First-principles data

Task: estimate the r2SCAN result for weberite-type La3NbO7 in Pnma (+2.4% biaxial strain parallel to (100)).
Answer: maximum first-shell bond length around oxygen 2.487 Å and lattice strain perpendicular to the (100) planes -1.654 %